Simulation summary

Task: estimate the DFT (PBEsol) result for Mg<sub>5</sub>BeNiS<sub>8</sub> (Immm) (remark: doubtful: the gap is so narrow that the bands may be inverted).
Answer: hole mass (harmonic mean over directions) 0.753 m_e

Task: estimate the MGGAC result for triclinic CaGe<sub>2</sub>O<sub>5</sub>.
Answer: onset of strong absorption (10 per μm) 5.546 eV, reflectance at 589 nm 8.686 %, refractive index at 589 nm 1.836, extinction coefficient at 589 nm 0.000, refractive index at 193 nm 2.129 and extinction coefficient at 193 nm 0.268

Q: What does r2SCAN+D3(BJ)-ATM give for Ta<sub>5</sub>W<sub>4</sub>Al (P4/mmm)?
A: The calculated band gap is 0.00 eV.

Q: What does r2SCAN+rVV10 give for SnCl<sub>3</sub>F<sub>3</sub>Si (C2/m) (remark: doubtful)?
A: The hole mass (harmonic mean over directions) is 2.874 m_e.

Task: estimate the DFT (r2SCAN) result for Sr2CuO2I (R-3m) (-1.6% biaxial strain in the (0001) plane).
Answer: volume 23.6 Å³ per atom

Q: What does PBEsol+DMFT give for V<sub>3</sub>ZrS<sub>3</sub>Se<sub>5</sub> (Cm) (with the lattice vectors of Hf<sub>3</sub>ZrS<sub>3</sub>Se<sub>5</sub>)?
A: The largest lasting moment of a d shell in the paramagnet is 1.287 μB, the largest instantaneous moment of a d shell is 2.078 μB and the mass enhancement of the quasiparticles is 2.267.

Task: estimate the MS-B86bl result for SrPdCuAsSb (P4/nmm).
Answer: formation energy -0.67 eV per atom

Q: What does DFT (r2SCAN) give for YRu3AlSn (P-6m2)?
A: The lattice constant a is 5.593 Å, the lattice constant c is 4.022 Å, the density is 8.197 g/cm³ and the mean distance to the nearest neighbour is 2.665 Å.